Hf5NbPd2 (space group I4/mmm) was studied in SevenNet-l3i5 (machine-learned potential) (remark: doubtful: the cell and its end members may not have kept one structure), where its ΔE_mix vs. Cmmm Nb₃Pd and Cmmm Hf₃Pd equals -46.48 meV atom⁻¹. Hf₃Nb₃Pd₂ (space group Immm) was studied in SCAN+rVV10 (remark: doubtful: it includes the strain energy of another functional's geometry), where its ΔE_mix vs. Cmmm Nb₃Pd and Cmmm Hf₃Pd equals 40.08 meV atom⁻¹.